1. NbV2TiO8 (C2/m): PBE net moment 0.25 μB per atom